DFT results

YHfZr2 [P3m1] was studied in MACE-MPA-0 (machine-learned potential), where its K0 equals 84 GPa.

Ni3Cu3Sn2 [Pm] was studied in PET-OMat-S (machine-learned potential), where its K0 equals 139 GPa.